In-Ga-Zn oxide (amorphous, 1:2:1 metal atomic ratio), Zn atom (bonded to 4 O; 3.28 Å from the defect) at an O vacancy holding one H (charge -1; as H on metal; the missing O was bonded to 2 In and 1 Ga; nearest metals Ga at 1.6 Å, In at 1.9 Å, In at 2.3 Å, In at 3.2 Å and Zn at 3.3 Å) by r2SCAN (remark: such values missed their lab check; a learned potential made the glass; metals trap two of the electrons, and in HSE06 such forms are almost never as stable as charge +1) => C_Q(⁶⁷Zn) -22.5 MHz, electric field gradient asymmetry parameter 0.21
In-Ga-Zn oxide (amorphous, 1:1:4 metal atomic ratio), Zn atom (bonded to 4 O at 1.91 to 2.04 Å) (the lower in coupling of 2 such), pristine, quenched model 3 by r2SCAN (remark: such values missed their lab check; a learned potential made the glass) => C_Q(⁶⁷Zn) 14.4 MHz, electric field gradient asymmetry parameter 0.88
a-InZnO (In:Zn = 1:2), Zn atom (with a share of the trapped electrons; neighbours O at 1.92, 1.96 and 2.02 Å; nearest metal In at 2.67 Å; 1.98 Å from the defect) at an O vacancy (charge 0; the missing O was bonded to 2 In and 2 Zn; nearest metals In at 2.0 Å, Zn at 2.0 Å, Zn at 2.1 Å, In at 2.4 Å and Zn at 3.4 Å) by HSE06 on r²SCAN geometries (remark: such values missed their lab check; a learned potential made the glass; it may ionize in a larger cell; the sign means little, as η is near 1) => C_Q(⁶⁷Zn) -27.9 MHz, electric field gradient asymmetry parameter 0.90
In-Ga-Zn oxide (amorphous, 2:1:1 metal atomic ratio), Zn atom (bonded to 4 O; 2.56 Å from the defect) at interstitial H (charge -1; as a hydroxyl; nearest metals Ga at 2.3 Å, Ga at 2.4 Å, Zn at 2.6 Å, Zn at 2.6 Å and Zn at 2.6 Å) by LAK on r²SCAN geometries (remark: such values missed their lab check; a learned potential made the glass; it may ionize in a larger cell; metals trap two of the electrons, and in HSE06 such forms are almost never as stable as charge +1; the sign means little, as η is near 1) => C_Q(⁶⁷Zn) 17.6 MHz
amorphous InGaZnO4 with a low mass density of 5.24 g cm⁻³, Zn atom (bonded to 5 O; 3.91 Å from the defect) at interstitial H (charge +1; as a hydroxyl; nearest metals Ga at 2.5 Å, Zn at 2.5 Å, Zn at 2.9 Å, In at 3.1 Å and In at 3.4 Å) by HSE06 on r²SCAN geometries (remark: such values missed their lab check; a learned potential made the glass) => C_Q(⁶⁷Zn) 22.6 MHz
a-InZnO (In:Zn = 1:3), Zn atom (bonded to 4 O; 3.29 Å from the defect) at an O vacancy (charge +2; the missing O was bonded to 4 Zn; nearest metals Zn at 2.4 Å, Zn at 2.5 Å, Zn at 2.6 Å, Zn at 2.6 Å and Zn at 3.3 Å) by LAK on r²SCAN geometries (remark: such values missed their lab check; a learned potential made the glass; includes a lasting rearrangement of the glass) => C_Q(⁶⁷Zn) 18.1 MHz
In-Ga-Zn oxide (amorphous, 1:1:2 metal atomic ratio), Zn atom (bonded to 5 O at 1.98 to 2.12 Å), pristine, quenched model 6 by r²SCAN with semicore states (remark: such values missed their lab check; a learned potential made the glass) => C_Q(⁶⁷Zn) 24.4 MHz
a-InZnO (In:Zn = 2:1), Zn atom (bonded to 5 O at 1.94 to 2.26 Å), pristine, quenched model 1 by r2SCAN (remark: such values missed their lab check; a learned potential made the glass) => C_Q(⁶⁷Zn) 21.3 MHz, electric field gradient asymmetry parameter 0.46